DFT results

compound, symmetry, system, method, remark, result
K3TaNb2O9, No. 65, "biaxial ε_∥ = -0.8%, (001) plane", PBEsol, -, strain energy per atom 2.720 meV atom⁻¹; mean in-plane normal stress in the tension-positive convention -4.012 GPa
indium monosulfide, -, "two-dimensional crystal, +4.5% uniaxial strain along the shortest lattice vector, other dimensions fixed", PET-OMAD-S (machine-learned potential), -, strain energy per atom 10.41 meV atom⁻¹; uniaxial stress (tension positive) 2.236 N/m
SnZrF6, -, "sheet, -0.5% biaxial strain in its plane", PET-OMat-S+D3(BJ) (machine-learned potential), -, strain energy per atom 0.260 meV atom⁻¹; mean in-plane stress (σ_xx + σ_yy)/2 (negative in compression) -0.320 N/m
potassium antimonide, No. 194, "biaxial ε_∥ = -1%, (0001) plane", SevenNet-l3i5 (machine-learned potential), -, strain energy per atom 0.891 meV atom⁻¹; mean in-plane normal stress in the tension-positive convention -0.328 GPa
strontium dialuminate, No. 15, under uniaxial strain of -3.6% in the [100] direction, CHGNet 0.3.0 (machine-learned potential), -, strain energy per atom 5.330 meV atom⁻¹; uniaxial stress σ (positive in tension) -3.496 GPa
lead zirconate, No. 38, under uniaxial strain of +2% in the [010] direction, PET-OMat-S (machine-learned potential), -, strain energy per atom 3.149 meV atom⁻¹; uniaxial stress σ (positive in tension) 3.339 GPa
tantalum pentoxide, No. 59, "biaxial ε_∥ = -1.5%, (010) plane", MACE-MPA-0+D3(BJ) (machine-learned potential), doubtful, strain energy per atom 9.523 meV atom⁻¹; mean in-plane normal stress in the tension-positive convention -7.463 GPa
zinc oxide, -, under uniaxial strain of +1.5% in the [11-20] direction, Tersoff (force field), -, strain energy per atom 0.633 meV atom⁻¹; uniaxial stress σ (positive in tension) 0.786 GPa
indium arsenide, -, "biaxial ε_∥ = +2%, (110) plane", AM05, -, strain energy per atom 7.193 meV atom⁻¹; mean in-plane normal stress in the tension-positive convention 1.985 GPa
KRb3Ni2O4, No. 38, "biaxial ε_∥ = +2.4%, (001) plane", LDA+U, doubtful: it includes the strain energy of another functional's geometry, strain energy per atom 20.75 meV atom⁻¹
CuGa2Al3O8, Cm, +3.38% shear strain between [001] and [010], PBEsol, -, strain energy per atom 2.686 meV atom⁻¹; τ 2.385 GPa
Sr3ZrHfTiO9, No. 38, "biaxial ε_∥ = -1.5%, (100) plane", LDA, -, strain energy per atom 7.736 meV atom⁻¹; mean in-plane normal stress in the tension-positive convention -6.321 GPa
InGa2AlP4, No. 38, "biaxial ε_∥ = -2%, (100) plane", PBEsol, -, strain energy per atom 9.161 meV atom⁻¹; mean in-plane normal stress in the tension-positive convention -3.388 GPa
NbW2CN2, No. 187, "-2.4% biaxial strain in (0001), no Poisson relaxation", PET-OMAD-S (machine-learned potential), -, strain energy per atom 31.10 meV atom⁻¹; mean in-plane normal stress in the tension-positive convention -21.21 GPa
In4NAs3, No. 160, "biaxial ε_∥ = -2.4%, (10-10) plane", PET-OMAD-S (machine-learned potential), -, strain energy per atom 9.763 meV atom⁻¹; mean in-plane normal stress in the tension-positive convention -2.589 GPa
Ge2STe, No. 8, "biaxial ε_∥ = -1%, (001) plane", SevenNet-0 (machine-learned potential), -, strain energy per atom 0.442 meV atom⁻¹; mean in-plane normal stress in the tension-positive convention -0.233 GPa